DFT results

CsHoS2 (P63/mmc); r2SCAN+rVV10 (remark: without LO-TO splitting); highest-frequency Γ mode without LO–TO splitting 292 cm^-1